Computed values

* clean Ti(0001), surface Ti atom (bonded to H and 9 Ti, and to N, C and Si of the adsorbate; 0.3 Å above the adsorbate-free surface's top heavy atom) beside reacted SiMe2(NMe2)2 (split into C4H10NSi (on Ti), 2 × H (on Ti) and C2H6N (on Ti)), coverage 0.84 per nm²: r²SCAN+rVV10 (remark: other products may be lower) titanium–hydrogen bond length 1.96 Å, minimum bond distance r_min(Ti–Ti) 2.75 Å, upper end of the Ti–Ti bond-length range 3.07 Å, Ti(surface)-N(adsorbate) bond distance 2.21 Å, Ti(surface)-C(adsorbate) bond distance 2.37 Å, Ti(surface)-Si(adsorbate) bond distance 2.58 Å